DFT results

We ran r2SCAN+U+rVV10 on WMo2Cl12 (space group P-31m) and found that its mean electron effective mass is 2.20 m_e.

When RbLa2CoO5 (space group P4/mbm) is calculated with r2SCAN+U, the mean electron effective mass is 26.00 m_e.

When LuTaO4 (space group I41/a) is calculated with r²SCAN, the mean electron effective mass is 3.00 m_e.

When Ba3YAl2O8 (space group P2/c) is calculated with r²SCAN, the mean electron effective mass is 2.80 m_e.

When NH<sub>4</sub>SnBr<sub>3</sub> (space group R3, #146) is calculated with r2SCAN+rVV10, the mean electron effective mass is 0.47 m_e.

We ran r2SCAN+rVV10 on KNa<sub>2</sub>SbSe<sub>4</sub> (space group I-42m, #121) and found that its mean electron effective mass is 0.74 m_e.

When Rb<sub>2</sub>WCl<sub>4</sub>F<sub>2</sub> (space group C2/m, #12) is calculated with r2SCAN+U+rVV10, the mean electron effective mass is 25.00 m_e.

We ran r²SCAN on AgNb(AsO<sub>4</sub>)<sub>2</sub> (space group P-3m1, #164) and found that its mean electron effective mass is 1.10 m_e.

When Cs<sub>3</sub>KHg<sub>2</sub>H<sub>8</sub> (space group P-3m1, #164) is calculated with r²SCAN, the mean electron effective mass is 0.45 m_e.

We ran r²SCAN on wakefieldite (YVO<sub>4</sub>) and found that its mean electron effective mass is 1.20 m_e.

When CsAgPS3 (space group C2/m) is calculated with r2SCAN+rVV10, the mean electron effective mass is 0.47 m_e.

We ran r2SCAN+rVV10 on Li2Tl2USe4 (space group C2/m) and found that its mean electron effective mass is 3.40 m_e.

We ran r2SCAN+rVV10 on C3H10Mn2N2Se2 (space group Cmc21) and found that its mean electron effective mass is 2.70 m_e.

We ran r2SCAN+rVV10 on Rb6AuI2Br3 (space group C2/m) and found that its mean electron effective mass is 1.00 m_e.

We ran r2SCAN+U on CaMo<sub>2</sub>O<sub>4</sub> (space group Pnma, #62) and found that its mean electron effective mass is 3.90 m_e.

We ran r²SCAN on SrMnHfN<sub>3</sub> (space group P2<sub>1</sub>/m, #11) and found that its mean electron effective mass is 1.40 m_e.

We ran r2SCAN+rVV10 on C7H12O4 (space group P-1) and found that its mean electron effective mass is 13.00 m_e.

When Li<sub>4</sub>CuTaO<sub>6</sub> (space group C2, #5) is calculated with r²SCAN, the mean electron effective mass is 15.00 m_e.

We ran r²SCAN on Li<sub>3</sub>UV<sub>2</sub>S<sub>6</sub> (space group C2/m, #12) and found that its mean electron effective mass is 3.60 m_e.

When CaB<sub>2</sub>S<sub>4</sub> (space group Cccm, #66) is calculated with r²SCAN, the mean electron effective mass is 0.60 m_e.

When K<sub>2</sub>SbBr<sub>5</sub> (space group C2, #5) is calculated with r2SCAN+rVV10, the mean electron effective mass is 0.45 m_e.

When C3H5N3O8 (space group Cmc21) is calculated with r2SCAN+rVV10, the mean electron effective mass is 11.00 m_e.

When Fr<sub>3</sub>PtH<sub>5</sub> (space group P4/mbm, #127) is calculated with r2SCAN+rVV10, the mean electron effective mass is 0.75 m_e.

We ran r2SCAN+rVV10 on Li<sub>2</sub>TlPuCl<sub>8</sub> (space group Cmmm, #65) and found that its mean electron effective mass is 0.61 m_e.

When SrY<sub>2</sub>Te<sub>4</sub> (space group Cmcm, #63) is calculated with r2SCAN+rVV10, the mean electron effective mass is 0.47 m_e.

We ran r²SCAN on Sr<sub>2</sub>ZnN<sub>2</sub> (space group I4/mmm, #139) and found that its mean electron effective mass is 0.41 m_e.

We ran r2SCAN+rVV10 on Zn(HF)<sub>2</sub>(AsF<sub>6</sub>)<sub>2</sub> (space group P-1, #2) and found that its mean electron effective mass is 0.82 m_e.

When Li<sub>3</sub>TaS<sub>4</sub> (space group P-43m, #215) is calculated with r2SCAN+rVV10, the mean electron effective mass is 1.90 m_e.

When FrAm(PO<sub>4</sub>)<sub>2</sub> (space group C2/m, #12) is calculated with r²SCAN, the mean electron effective mass is 3.80 m_e.

When LiBi3O4Cl2 (space group Amm2) is calculated with r²SCAN, the mean electron effective mass is 0.49 m_e.

When C<sub>2</sub>H<sub>8</sub>AgClN<sub>2</sub>O<sub>4</sub> (space group P2<sub>1</sub>/c, #14) is calculated with r2SCAN+rVV10, the mean electron effective mass is 1.60 m_e.

We ran r²SCAN on Li<sub>2</sub>PtO<sub>3</sub> (space group C2/m, #12) and found that its mean electron effective mass is 1.50 m_e.